First-principles data

1. AuCuSn8 (space group C222), uniaxially strained by -1% along [100]: PBEsol (remark: doubtful) density of states within about 0.2 eV of the Fermi level 0.447 states/eV per atom
2. VPtS2Se2 (space group C2/m): rVV10 net moment 0.19 μB/atom
3. In5GaSe6, two-dimensional structure, in-plane strain: +0.75%, biaxial: PBEsol energy relative to the unstrained cell 0.802 meV/atom, mean in-plane stress, positive in tension 0.535 N/m
4. CoCu3Al5 (space group P2/m), at 4 GPa: PBEsol net moment 0.03 μB/atom
5. ZrMo3Te8 (space group Pm), uniaxially strained by +1.2% along [001]: r²SCAN computed band gap 0.00 eV
6. SnPb4SeTe4 (space group R3m): rev-vdW-DF2 (remark: doubtful) mean electron mass 0.13 m_e
7. Mg2Zn4SSe5 (space group P3m1), (0001)-plane biaxial strain: +0.8%: LDA computed smallest direct gap 1.631 eV
8. ScCrInC (space group P-6m2): PET-OMat-S (machine-learned potential) energy of formation -0.28 eV/atom